DFT results

bare (100) face of TiN, reaction Ru(acac)2(CO)2 → Ru(acac)(CO)2* + acac* (Ru(acac)2(CO)2 = bis(acetylacetonato)dicarbonylruthenium), in-plane cell area 1.78 nm²
functional: optB88-vdW//r2SCAN+rVV10
remark: not checked against measurements
reaction energy from the separated reactants to the adsorbed products: -3.97 eV

hydroxylated monoclinic HfO2(-111), with 2.3 terminal OH and 2.3 bridging OH per nm², reaction O-H* + HfCl4 → O-HfCl3* + HCl at a full inhibitor layer of aniline (bound by aniline + OH* → C6H6N* + H2O; 4.6 per nm²), less one molecule per cell,, 1.31 nm² cell
functional: r2SCAN+rVV10
length of the reacting H–Cl bond in the transition-state structure: 1.33 Å
smaller reactive Hf-O separation at the transition state: 2.12 Å
longer active Hf-O distance in the transition state: 2.15 Å
length of the reacting O–H bond in the transition-state structure: 1.77 Å
length of the reacting Hf–Cl bond in the transition-state structure: 2.68 Å

α-cristobalite SiO2(101) slab terminated with NH2 at 4.9 groups/nm², reaction N-H* + MoOCl4 → N-MoOCl3* + HCl, in-plane cell area 1.63 nm²
functional: rev-vdW-DF2//r2SCAN+rVV10
remark: not checked against measurements; the slab has a lower form; the surface is metastable, as it has a lower form
overall reaction energy, separated reactants to separated products: -0.23 eV

bare W(110), dimethylbis(methylcyclopentadienyl)hafnium adsorbed on a full inhibitor layer of acetylacetone (enol) (bound by Hacac → C5H7O2* + ½ H2; 2.7 per nm²), 1.48 nm² cell, gas at 10 Pa
functional: transition-state theory on rev-vdW-DF2//r2SCAN+rVV10
remark: not checked against measurements; with estimated vibrations
base-10 logarithm of the equilibrium fractional coverage of the intact adsorbate at 250 °C, without reactions: -9.7